Computed values

compound & theory & remark & valence band maximum relative to the vacuum level [eV] & conduction band minimum relative to the vacuum level [eV] \\
\hline
monolayer 1T-ZrS2 & r2SCAN+rVV10 & a thin slab's edges, which may be those of its other face & -6.80 & -5.26 \\